Compound & Symmetry & System & Method & Remark & Result \\
\hline
LuO$_{8}$Si$_{2}$Ta & I$\bar{4}$m2, no. 119 & - & DD-r²SCANH+SOC & - & calculated widest gap near the Fermi level 6.349 eV; calculated gap between filled and empty levels 6.349 eV \\
Cd$_{3}$HgS$_{3}$Te & Pmm2, no. 25 & - & PET-MAD-S 1.6 (machine-learned potential) & - & bulk modulus 53 GPa \\
NbVMo2B4 & Amm2 & - & DFT-HSE06 & - & density of states within about 0.2 eV of the Fermi level 0.353 states/eV per atom \\
In$_{5}$N$_{4}$P & Cm, no. 8 & $\mathrm{O_{N}}$ center (site 4 of 4), on 1 of 12 sublattice sites & r²SCAN+SOC & - & density of states within about 0.4 eV of the Fermi level 0.092 states/eV per atom \\
BaSrSH2 & C2/m & - & DFT-r2SCAN & - & formation energy -1.3 eV/atom \\
MoS$_{4}$Sn & Pmmn, no. 59 & - & r²SCAN-L & - & density of states within about 0.4 eV of the Fermi level 0.417 states/eV per atom \\
Sr4Zn & I4/m & - & BEEF-vdW & doubtful: it includes the strain energy of another functional's geometry & formation energy -0.1 eV/atom \\
Fr2ZnTe2 & C2/c & neutral Zn vacancy, 30-atom cell, from the pure elements & DFT (LDA) & doubtful: it includes the strain energy of another functional's geometry & formation energy 2.7 eV \\